Computed values

| formula | symmetry | method | result |
|---|---|---|---|
| rhombohedral Eu₂BN₂Cl | R-3m, no. 166 | r2SCAN meta-GGA | mean atoms-in-molecules (AIM) charge on Eu 1.54 e; mean atoms-in-molecules (AIM) charge on B 2.12 e; mean atoms-in-molecules (AIM) charge on N -2.17 e; mean atoms-in-molecules (AIM) charge on Cl -0.86 e |
| LiSr2TcH6 | P-3m1 | r2SCAN meta-GGA | mean atoms-in-molecules (AIM) charge on Li 0.85 e; mean atoms-in-molecules (AIM) charge on Sr 1.47 e; mean atoms-in-molecules (AIM) charge on Tc 0.01 e; mean atoms-in-molecules (AIM) charge on H -0.63 e |
| tetragonal Cs₂PbBr₂F₂ | I4/mmm, no. 139 | r²SCAN+rVV10 | mean atoms-in-molecules (AIM) charge on Cs 0.85 e; mean atoms-in-molecules (AIM) charge on Pb 1.43 e; mean atoms-in-molecules (AIM) charge on Br -0.74 e; mean atoms-in-molecules (AIM) charge on F -0.83 e |
| hexagonal yttrium iron silicide YFe₃Si₂ | P6/mmm, no. 191 | r2SCAN meta-GGA | mean atoms-in-molecules (AIM) charge on Y 1.68 e; mean atoms-in-molecules (AIM) charge on Fe -0.21 e; mean atoms-in-molecules (AIM) charge on Si -0.53 e |
| monoclinic Hf₄GeAs₇ | Pm, no. 6 | r2SCAN meta-GGA | mean atoms-in-molecules (AIM) charge on Hf 1.74 e; mean atoms-in-molecules (AIM) charge on Ge -0.37 e; mean atoms-in-molecules (AIM) charge on As -0.94 e |
| K3CeAc2O6 | C2/m | r²SCAN+U | mean atoms-in-molecules (AIM) charge on K 0.81 e; mean atoms-in-molecules (AIM) charge on Ce 2.03 e; mean atoms-in-molecules (AIM) charge on Ac 2.16 e; mean atoms-in-molecules (AIM) charge on O -1.46 e |
| SrPd4Sn4 | I4/m | r2SCAN meta-GGA | mean atoms-in-molecules (AIM) charge on Sr 1.51 e; mean atoms-in-molecules (AIM) charge on Pd -0.80 e; mean atoms-in-molecules (AIM) charge on Sn 0.42 e |
| RuPt8 | I4/mmm | r2SCAN meta-GGA | mean atoms-in-molecules (AIM) charge on Ru 0.65 e; mean atoms-in-molecules (AIM) charge on Pt -0.08 e |
| tetragonal zinc vanadium oxide Zn₂VO₄ | P4₁22, no. 91 | r²SCAN+U | mean atoms-in-molecules (AIM) charge on Zn 1.36 e; mean atoms-in-molecules (AIM) charge on V 2.22 e; mean atoms-in-molecules (AIM) charge on O -1.23 e |
| orthorhombic RhPTe | Pbca, no. 61 | r2SCAN meta-GGA | mean atoms-in-molecules (AIM) charge on Rh -0.07 e; mean atoms-in-molecules (AIM) charge on P -0.06 e; mean atoms-in-molecules (AIM) charge on Te 0.13 e |
| orthorhombic Pt-Fe-Al compound Pt₂FeAl | Pmmm, no. 47 | r2SCAN meta-GGA | mean atoms-in-molecules (AIM) charge on Pt -1.43 e; mean atoms-in-molecules (AIM) charge on Fe 0.75 e; mean atoms-in-molecules (AIM) charge on Al 2.10 e |
| rhombohedral indium tin telluride InSn₄Te₅ | R-3m, no. 166 | r²SCAN+rVV10 | mean atoms-in-molecules (AIM) charge on In 0.65 e; mean atoms-in-molecules (AIM) charge on Sn 0.68 e; mean atoms-in-molecules (AIM) charge on Te -0.67 e |
| cubic Sc-Mg-Au compound ScMg₂Au | F-43m, no. 216 | r2SCAN meta-GGA | mean atoms-in-molecules (AIM) charge on Sc 1.38 e; mean atoms-in-molecules (AIM) charge on Mg 1.27 e; mean atoms-in-molecules (AIM) charge on Au -3.93 e |
| CaCd2NpO6 | R3 | r²SCAN+U | mean atoms-in-molecules (AIM) charge on Ca 1.61 e; mean atoms-in-molecules (AIM) charge on Cd 1.32 e; mean atoms-in-molecules (AIM) charge on Np 2.82 e; mean atoms-in-molecules (AIM) charge on O -1.18 e |
| MnRu3 | Pmmn | r2SCAN meta-GGA | mean atoms-in-molecules (AIM) charge on Mn 0.68 e; mean atoms-in-molecules (AIM) charge on Ru -0.23 e |
| Mg2HfO4 | Fd-3m | r2SCAN meta-GGA | mean atoms-in-molecules (AIM) charge on Mg 1.76 e; mean atoms-in-molecules (AIM) charge on Hf 2.55 e; mean atoms-in-molecules (AIM) charge on O -1.52 e |
| tetragonal strontium platinum copper arsenide Sr₂Pt₄CuAs₃ | P-4m2, no. 115 | r2SCAN meta-GGA | mean atoms-in-molecules (AIM) charge on Sr 1.44 e; mean atoms-in-molecules (AIM) charge on Pt -0.73 e; mean atoms-in-molecules (AIM) charge on Cu 0.17 e; mean atoms-in-molecules (AIM) charge on As -0.04 e |
| K2BaNpTe4 | P2/m | r²SCAN+rVV10 | mean atoms-in-molecules (AIM) charge on K 0.80 e; mean atoms-in-molecules (AIM) charge on Ba 1.38 e; mean atoms-in-molecules (AIM) charge on Np 1.76 e; mean atoms-in-molecules (AIM) charge on Te -1.18 e |
| cubic cobalt indium sulfide Co₄InS₈ | F-43m, no. 216 | r2SCAN meta-GGA | mean atoms-in-molecules (AIM) charge on Co 0.80 e; mean atoms-in-molecules (AIM) charge on In 1.30 e; mean atoms-in-molecules (AIM) charge on S -0.56 e |
| triclinic C₁₁H₈Cl₂N₂OS | P-1, no. 2 | r²SCAN+rVV10 | mean atoms-in-molecules (AIM) charge on C 0.26 e; mean atoms-in-molecules (AIM) charge on H 0.15 e; mean atoms-in-molecules (AIM) charge on O -1.22 e; mean atoms-in-molecules (AIM) charge on N -1.34 e; mean atoms-in-molecules (AIM) charge on S 0.37 e; mean atoms-in-molecules (AIM) charge on Cl -0.25 e |
| triclinic C₆H₆CdN₁₀O₂S | P-1, no. 2 | r²SCAN+rVV10 | mean atoms-in-molecules (AIM) charge on Cd 1.31 e; mean atoms-in-molecules (AIM) charge on C 0.62 e; mean atoms-in-molecules (AIM) charge on O -1.35 e; mean atoms-in-molecules (AIM) charge on N -0.70 e; mean atoms-in-molecules (AIM) charge on H 0.16 e; mean atoms-in-molecules (AIM) charge on S 3.71 e |
| CaCu4P2 | P42/mnm | r2SCAN meta-GGA | mean atoms-in-molecules (AIM) charge on Ca 1.39 e; mean atoms-in-molecules (AIM) charge on Cu 0.16 e; mean atoms-in-molecules (AIM) charge on P -1.02 e |
| cubic Mg-Ir-Pd-Ga compound MgIrPdGa | F-43m, no. 216 | r2SCAN meta-GGA | mean atoms-in-molecules (AIM) charge on Mg 1.62 e; mean atoms-in-molecules (AIM) charge on Ir -1.48 e; mean atoms-in-molecules (AIM) charge on Pd -0.74 e; mean atoms-in-molecules (AIM) charge on Ga 0.60 e |
| trigonal Sr-Ir-Zn compound Sr₂IrZn₆ | P-3m1, no. 164 | r2SCAN meta-GGA | mean atoms-in-molecules (AIM) charge on Sr 1.33 e; mean atoms-in-molecules (AIM) charge on Ir -1.43 e; mean atoms-in-molecules (AIM) charge on Zn -0.20 e |